Relaxed structures from a DFT study of Cd on Al's site at the Al core of the 30° Shockley partial in AlP (F-43m)

They can include metastable forms and reference structures, such as a clean host or a free molecule. Learned potentials proposed many of the starting structures, and made any amorphous part.

The defect in the dipole's cell (Al287CdP288, charge +2, net moment 1 μB), relaxed in r2SCAN:
576
Lattice="20.7067 -18.9869 0.9243 19.6401 18.9869 -0.847 0 0 15.4947" pbc="T T T"
P 12.065 9.074 -0.357
Al 27.739 9.876 -0.306
P 16.6 5.92 -0.193
P 23.32 5.914 -0.157
Al 18.84 6.703 -0.16
Al 25.542 6.712 -0.208
P 18.815 9.073 -0.183
P 25.517 9.075 -0.223
Al 14.318 9.855 -0.248
Al 21.051 9.858 -0.176
P 14.345 12.234 -0.234
P 21.054 12.229 -0.151
Al 16.596 13.021 -0.163
Al 23.285 13.018 -0.178
P 21.157 2.752 -0.071
Al 23.377 3.546 -0.088
Al 16.667 3.554 -0.123
P 16.659 15.397 -0.091
P 23.307 15.388 -0.111
Al 18.913 16.203 -0.062
Al 14.695 0.402 0.045
Al 27.909 0.419 0.033
P 12.533 -0.444 0.129
P 19.054 -0.401 0.059
P 25.724 -0.416 0.089
Al 21.278 0.385 0.052
P 16.961 -3.554 0.197
Al 19.189 -2.769 0.169
Al 25.928 -2.785 0.248
Al 12.556 -2.818 0.272
P 28.288 -6.722 0.384
Al 10.359 -6.075 0.444
P 10.396 -3.751 0.45
P 30.545 -3.494 0.391
Al 30.532 -5.899 0.474
P 8.101 -6.759 0.567
Al 5.882 -2.795 0.675
Al 32.823 -2.761 0.756
P 5.932 -0.412 0.808
Al 3.776 0.427 0.907
P 39.805 -0.407 0.999
Al 37.593 0.401 1.044
P 33.021 -0.374 1.062
P 4.088 2.781 1.149
Al 6.365 3.548 1.22
P 6.419 5.92 1.325
Al 33.342 3.637 1.379
P 33.357 5.989 1.437
Al 8.681 6.676 1.504
P 9.253 -0.593 1.609
P 11.03 2.712 1.609
P 31.101 2.944 1.596
Al 28.867 6.793 1.618
P 28.865 9.141 1.624
Al 10.941 9.881 1.56
Al 13.27 3.543 1.727
P 13.215 5.914 1.653
P 26.667 5.938 1.726
Al 15.463 6.7 1.73
P 15.449 9.074 1.7
Al 24.399 9.86 1.722
P 24.396 12.227 1.744
P 17.797 2.758 1.837
Al 26.708 3.572 1.789
P 19.965 5.914 1.786
Al 22.197 6.703 1.779
P 22.17 9.071 1.759
Al 17.693 9.859 1.751
P 17.71 12.233 1.775
Al 19.951 13.024 1.794
P 24.502 2.757 1.858
Al 20.03 3.546 1.854
P 20.003 15.398 1.867
Al 22.241 16.204 1.852
P 15.724 -0.398 2.036
P 22.403 -0.413 2.006
P 29.041 -0.412 1.992
Al 11.358 0.384 1.983
Al 17.945 0.395 1.997
Al 24.61 0.39 2.001
Al 31.1 0.654 1.951
P 18.095 -16.214 2.096
Al 20.333 -15.414 2.068
P 20.322 -3.563 2.115
Al 15.852 -2.766 2.138
Al 22.552 -2.78 2.127
P 20.394 -13.043 2.155
Al 22.636 -12.256 2.169
Al 15.949 -12.224 2.207
P 15.943 -9.862 2.241
P 22.655 -9.883 2.202
Al 18.177 -9.081 2.2
Al 24.9 -9.102 2.248
P 18.149 -6.713 2.189
P 24.89 -6.726 2.226
Al 20.383 -5.931 2.177
P 13.634 -3.567 2.231
P 27.094 -3.563 2.217
Al 13.676 -5.936 2.267
Al 27.134 -5.943 2.297
Al 9.224 -2.897 2.3
Al 29.336 -2.768 2.271
P 29.408 -9.92 2.389
Al 11.467 -9.094 2.373
P 11.454 -6.738 2.407
P 31.666 -6.71 2.436
Al 6.981 -5.978 2.515
Al 33.927 -5.953 2.614
P 6.997 -3.614 2.563
Al 7.243 0.395 2.618
P 33.98 -3.569 2.679
Al 36.256 -2.793 2.773
P 2.75 -0.408 2.854
Al 0.543 0.404 2.896
P 36.462 -0.418 2.955
Al 34.271 0.402 2.994
P 7.544 2.715 3.142
P 34.408 2.774 3.28
Al 32.244 6.762 3.396
Al 9.826 3.457 3.483
P 9.819 5.851 3.468
P 29.996 6.042 3.536
P 12.066 9.073 3.518
Al 29.996 3.707 3.551
Al 12.064 6.684 3.569
Al 14.317 9.858 3.624
Al 27.744 9.897 3.573
P 14.339 12.24 3.636
P 14.406 2.752 3.703
P 27.837 2.778 3.726
P 16.594 5.912 3.681
P 23.322 5.92 3.718
Al 18.835 6.7 3.715
Al 25.544 6.721 3.665
P 18.816 9.072 3.691
P 25.523 9.087 3.652
Al 21.053 9.862 3.698
P 21.066 12.236 3.722
Al 16.592 13.02 3.711
Al 23.3 13.03 3.695
P 21.162 2.756 3.803
Al 16.654 3.542 3.754
Al 23.381 3.553 3.785
P 16.647 15.397 3.786
P 23.357 15.407 3.761
Al 18.899 16.199 3.812
P 19.086 -0.405 3.933
Al 14.538 0.393 3.939
Al 21.298 0.39 3.932
Al 27.933 0.409 3.919
P 21.435 -16.21 3.999
Al 16.999 -15.407 4.047
Al 23.685 -15.414 4.017
Al 19.202 -2.772 4.045
P 12.278 -0.408 4.049
P 25.743 -0.414 3.956
P 17.044 -13.036 4.13
P 23.752 -13.043 4.108
Al 19.282 -12.245 4.099
P 19.291 -9.874 4.134
Al 21.53 -9.09 4.135
P 21.512 -6.719 4.121
Al 17.033 -5.929 4.128
Al 23.752 -5.94 4.15
P 16.979 -3.562 4.07
P 23.698 -3.568 4.083
Al 25.933 -2.781 4.125
Al 26.003 -12.262 4.177
P 26.033 -9.883 4.197
Al 14.83 -9.083 4.19
P 14.806 -6.721 4.187
Al 12.491 -2.773 4.152
P 12.602 -9.876 4.276
Al 28.284 -9.103 4.302
P 28.294 -6.71 4.256
Al 10.304 -5.911 4.327
Al 30.54 -5.895 4.344
P 10.256 -3.507 4.339
P 30.567 -3.483 4.257
P 8.092 -6.729 4.445
Al 5.958 -2.791 4.544
Al 32.857 -2.784 4.613
P 6.227 -0.416 4.635
Al 3.963 0.395 4.754
P 33.152 -0.417 4.929
P 39.754 -0.41 4.879
Al 37.552 0.405 4.922
Al 31.091 0.654 4.945
P 4.121 2.764 5.014
Al 6.385 3.539 5.076
Al 33.36 3.646 5.241
P 6.429 5.915 5.187
P 33.362 5.995 5.315
Al 8.685 6.679 5.37
Al 10.942 9.885 5.432
P 10.985 2.683 5.51
P 31.134 2.922 5.452
P 13.203 5.896 5.531
Al 28.874 6.776 5.489
P 28.868 9.127 5.494
Al 13.245 3.519 5.611
P 26.668 5.938 5.597
Al 15.454 6.692 5.603
P 15.445 9.068 5.57
P 22.167 9.071 5.633
Al 17.691 9.856 5.624
Al 24.396 9.858 5.596
P 17.71 12.232 5.646
P 24.389 12.223 5.623
P 17.8 2.759 5.707
P 24.504 2.757 5.73
Al 20.03 3.548 5.726
Al 26.707 3.574 5.652
P 19.964 5.915 5.659
Al 22.194 6.704 5.652
Al 19.951 13.024 5.664
P 20.007 15.399 5.732
Al 22.245 16.209 5.71
P 15.736 -0.405 5.847
Al 17.95 0.394 5.84
Al 20.328 -15.409 5.944
P 22.421 -0.409 5.888
P 29.175 -0.365 5.855
Al 24.635 0.392 5.879
P 18.087 -16.212 5.97
P 20.39 -13.039 6.028
Al 22.633 -12.246 6.043
P 20.328 -3.559 5.995
Al 15.851 -2.772 5.994
Al 22.56 -2.777 6.004
Al 15.955 -12.221 6.082
P 15.945 -9.859 6.121
P 22.657 -9.874 6.074
Al 18.179 -9.078 6.076
Al 24.903 -9.094 6.124
P 18.152 -6.711 6.068
P 24.899 -6.716 6.1
Al 13.679 -5.945 6.122
Al 20.387 -5.929 6.054
P 13.635 -3.578 6.062
P 27.118 -3.546 6.088
Al 29.362 -2.74 6.133
Al 11.237 0.374 6.068
Al 11.468 -9.104 6.212
P 11.456 -6.748 6.21
Al 27.145 -5.931 6.171
P 29.409 -9.917 6.259
P 31.666 -6.705 6.31
Al 6.973 -5.984 6.403
Al 9.195 -2.89 6.403
Al 33.928 -5.954 6.491
P 6.974 -3.625 6.478
P 33.98 -3.568 6.562
Al 36.253 -2.787 6.654
P 2.774 -0.4 6.657
Al 0.561 0.406 6.725
Al 7.119 0.417 6.708
P 36.437 -0.409 6.848
Al 34.252 0.445 6.889
P 7.505 2.752 7.037
P 9.206 -0.583 7.082
P 34.408 2.798 7.158
P 9.811 5.865 7.343
Al 32.243 6.777 7.27
Al 9.802 3.476 7.37
Al 29.996 3.658 7.406
P 30.009 6.005 7.403
Al 12.06 6.688 7.443
P 12.065 9.076 7.39
Al 27.736 9.879 7.442
Al 25.539 6.712 7.539
P 25.516 9.076 7.524
Al 14.319 9.856 7.496
P 14.345 12.235 7.508
P 14.43 2.756 7.573
P 27.83 2.791 7.598
Al 16.665 3.555 7.625
P 16.598 5.922 7.555
P 23.317 5.916 7.591
Al 18.838 6.704 7.588
P 18.813 9.074 7.566
Al 21.05 9.86 7.573
P 21.053 12.23 7.598
Al 16.596 13.022 7.583
Al 23.284 13.019 7.571
P 23.306 15.389 7.638
P 21.156 2.753 7.676
Al 23.377 3.55 7.657
P 16.659 15.4 7.657
Al 18.914 16.204 7.684
P 19.054 -0.401 7.806
P 25.801 -0.406 7.82
Al 14.693 0.403 7.793
Al 21.277 0.387 7.8
Al 27.995 0.44 7.765
P 21.441 -16.21 7.865
Al 17.007 -15.4 7.926
Al 23.693 -15.415 7.878
P 16.961 -3.555 7.944
Al 19.189 -2.768 7.917
P 12.531 -0.444 7.877
P 17.048 -13.032 8.006
P 23.755 -13.044 7.972
Al 26.009 -12.27 8.044
Al 19.285 -12.242 7.975
P 19.296 -9.872 8.008
Al 21.535 -9.087 8.01
P 21.519 -6.715 7.995
Al 17.023 -5.924 8.002
Al 23.76 -5.934 8.024
P 23.713 -3.56 7.956
Al 12.555 -2.818 8.02
Al 25.952 -2.777 7.998
P 12.584 -9.851 8.15
P 26.035 -9.889 8.069
Al 14.821 -9.076 8.065
P 14.791 -6.71 8.063
P 28.293 -6.712 8.131
P 30.557 -3.484 8.134
Al 28.284 -9.106 8.175
Al 10.358 -6.075 8.192
Al 30.538 -5.897 8.22
P 10.395 -3.751 8.197
P 8.099 -6.757 8.315
Al 5.881 -2.793 8.425
Al 32.84 -2.792 8.494
P 5.931 -0.411 8.556
P 39.809 -0.406 8.74
Al 3.775 0.428 8.656
P 33.091 -0.404 8.788
Al 37.6 0.406 8.782
P 4.088 2.782 8.897
Al 6.365 3.548 8.967
Al 33.368 3.651 9.129
P 6.419 5.92 9.072
P 33.359 5.997 9.186
Al 31.115 0.647 9.293
Al 8.681 6.677 9.25
Al 28.875 6.778 9.349
Al 10.939 9.883 9.307
P 9.252 -0.593 9.358
P 11.029 2.713 9.357
P 31.125 2.937 9.35
P 13.214 5.915 9.401
P 15.446 9.077 9.447
P 28.869 9.128 9.361
Al 13.269 3.544 9.475
Al 26.706 3.573 9.541
P 19.964 5.915 9.534
P 26.67 5.937 9.469
Al 15.462 6.703 9.478
Al 22.195 6.704 9.527
P 22.169 9.072 9.507
Al 17.691 9.861 9.5
Al 24.398 9.86 9.469
P 17.706 12.236 9.523
P 24.395 12.227 9.492
Al 19.948 13.026 9.543
P 17.796 2.759 9.584
P 24.503 2.756 9.599
Al 20.029 3.547 9.601
P 20 15.4 9.616
Al 22.239 16.204 9.6
P 22.422 -0.41 9.74
Al 11.358 0.384 9.731
Al 17.944 0.395 9.743
Al 24.636 0.39 9.729
P 18.096 -16.209 9.844
Al 20.336 -15.411 9.816
P 15.723 -0.398 9.783
P 29.121 -0.389 9.773
P 20.396 -13.04 9.901
Al 22.639 -12.253 9.915
P 22.659 -9.879 9.948
Al 18.179 -9.078 9.947
P 18.152 -6.711 9.935
Al 20.386 -5.929 9.923
P 20.327 -3.56 9.86
Al 15.851 -2.766 9.884
Al 22.559 -2.777 9.872
Al 15.954 -12.221 9.957
P 15.944 -9.859 9.988
Al 24.904 -9.097 9.996
P 24.898 -6.719 9.974
Al 13.676 -5.938 10.013
Al 27.143 -5.935 10.048
P 13.634 -3.569 9.978
P 27.116 -3.55 9.969
Al 9.223 -2.897 10.048
Al 29.369 -2.771 10.034
P 29.407 -9.919 10.135
Al 11.468 -9.098 10.118
P 11.454 -6.741 10.152
P 31.664 -6.708 10.185
Al 6.98 -5.977 10.263
P 6.997 -3.614 10.311
Al 33.928 -5.961 10.36
P 33.983 -3.583 10.425
Al 7.242 0.395 10.367
Al 36.252 -2.787 10.52
P 2.746 -0.407 10.601
Al 0.538 0.405 10.645
P 36.468 -0.41 10.684
Al 34.288 0.435 10.759
P 7.544 2.715 10.889
P 34.406 2.799 11.042
Al 9.826 3.457 11.23
P 9.818 5.851 11.215
Al 32.246 6.764 11.15
Al 29.979 3.697 11.322
P 29.997 6.035 11.266
Al 12.063 6.684 11.317
P 12.064 9.073 11.265
Al 27.748 9.89 11.314
P 16.593 5.913 11.429
Al 25.547 6.72 11.412
P 18.815 9.073 11.439
P 25.524 9.085 11.396
Al 14.315 9.86 11.374
Al 21.053 9.863 11.446
P 14.335 12.242 11.389
Al 23.299 13.03 11.443
P 14.406 2.752 11.45
P 21.162 2.755 11.547
P 27.824 2.777 11.477
Al 16.654 3.542 11.502
Al 23.381 3.551 11.53
P 23.325 5.918 11.463
Al 18.835 6.701 11.463
P 21.065 12.237 11.47
Al 16.587 13.024 11.46
P 16.64 15.401 11.536
P 23.356 15.407 11.509
Al 18.893 16.201 11.562
P 21.432 -16.211 11.748
P 19.09 -0.404 11.674
P 25.743 -0.417 11.684
Al 14.538 0.393 11.686
Al 21.304 0.389 11.667
Al 27.932 0.416 11.695
Al 17.001 -15.4 11.8
Al 23.683 -15.415 11.765
Al 19.285 -12.243 11.846
P 16.98 -3.561 11.816
P 23.697 -3.569 11.828
Al 19.203 -2.771 11.789
P 12.279 -0.409 11.796
P 17.049 -13.03 11.88
P 23.751 -13.045 11.855
Al 26.002 -12.264 11.923
P 19.292 -9.872 11.881
P 26.032 -9.887 11.944
Al 14.831 -9.081 11.938
Al 21.531 -9.09 11.881
P 14.807 -6.719 11.933
P 21.511 -6.719 11.867
Al 17.034 -5.928 11.874
Al 23.751 -5.942 11.896
Al 12.492 -2.773 11.898
Al 25.934 -2.786 11.875
P 12.602 -9.874 12.022
Al 28.283 -9.106 12.049
P 28.293 -6.716 12.006
P 30.57 -3.485 12.026
Al 10.305 -5.913 12.073
Al 30.538 -5.892 12.097
P 10.257 -3.509 12.086
P 8.094 -6.734 12.188
Al 5.957 -2.791 12.292
Al 32.874 -2.787 12.368
P 6.224 -0.416 12.383
Al 3.959 0.394 12.502
P 33.238 -0.465 12.636
P 39.745 -0.409 12.627
Al 37.539 0.401 12.675
P 4.119 2.763 12.761
Al 6.383 3.537 12.824
P 6.427 5.913 12.934
Al 33.35 3.68 13.012
P 33.378 6.026 13.069
Al 8.684 6.676 13.117
Cd 31.107 0.6 13.22
P 31.124 3.057 13.223
Al 28.878 6.773 13.233
P 28.869 9.125 13.236
Al 10.939 9.883 13.181
P 10.985 2.682 13.257
P 13.203 5.896 13.278
P 26.67 5.938 13.343
P 15.444 9.068 13.319
Al 24.398 9.856 13.342
Al 13.246 3.519 13.358
Al 26.702 3.574 13.411
P 19.966 5.914 13.405
Al 15.454 6.692 13.351
Al 22.198 6.701 13.398
P 22.169 9.069 13.379
Al 17.69 9.857 13.371
P 17.708 12.232 13.392
P 24.391 12.222 13.369
Al 19.95 13.025 13.412
P 17.802 2.759 13.453
P 24.499 2.754 13.475
Al 20.033 3.546 13.472
P 20.005 15.4 13.479
Al 22.243 16.208 13.458
P 15.74 -0.405 13.593
P 22.411 -0.412 13.626
Al 17.955 0.394 13.584
Al 24.624 0.387 13.615
P 18.082 -16.215 13.721
Al 20.322 -15.414 13.693
P 20.325 -3.56 13.74
Al 15.852 -2.771 13.74
Al 22.556 -2.779 13.748
P 28.96 -0.469 13.651
P 20.387 -13.043 13.776
Al 22.629 -12.253 13.791
Al 15.965 -12.205 13.833
P 22.649 -9.883 13.822
Al 18.184 -9.072 13.824
P 18.153 -6.707 13.815
P 24.88 -6.738 13.847
Al 20.386 -5.929 13.8
P 13.636 -3.577 13.809
P 27.078 -3.595 13.84
Al 11.238 0.374 13.815
P 15.951 -9.846 13.869
Al 24.894 -9.109 13.871
Al 27.123 -5.962 13.921
Al 13.68 -5.944 13.87
Al 29.313 -2.783 13.897
P 29.407 -9.92 14.007
Al 11.468 -9.103 13.96
P 11.457 -6.747 13.957
P 31.663 -6.71 14.061
Al 6.976 -5.988 14.148
Al 9.196 -2.892 14.149
Al 33.922 -5.955 14.249
P 6.975 -3.629 14.224
P 33.971 -3.575 14.331
Al 36.241 -2.786 14.407
P 2.769 -0.4 14.405
Al 0.553 0.404 14.475
Al 7.119 0.416 14.455
P 36.433 -0.411 14.613
Al 34.234 0.42 14.636
P 9.207 -0.584 14.828
P 7.505 2.751 14.785
P 34.399 2.785 14.908
Al 32.237 6.783 15.022
Al 9.802 3.476 15.118
P 9.811 5.865 15.091
Al 29.982 3.697 15.164
P 29.993 6.042 15.171
Al 12.06 6.686 15.19
P 14.431 2.756 15.32
P 27.823 2.784 15.346
P 21.439 -16.213 15.613
Al 23.691 -15.418 15.625
Al 16.992 -15.408 15.675
P 23.753 -13.047 15.721
Al 19.282 -12.247 15.723
P 21.511 -6.722 15.743
P 23.693 -3.572 15.704
P 17.047 -13.037 15.755
Al 26.007 -12.275 15.792
P 19.292 -9.876 15.756
P 26.032 -9.895 15.817
Al 14.821 -9.072 15.814
Al 21.53 -9.093 15.758
P 14.791 -6.707 15.811
Al 17.024 -5.923 15.75
Al 23.749 -5.944 15.771
P 12.584 -9.844 15.901
Al 28.282 -9.112 15.924
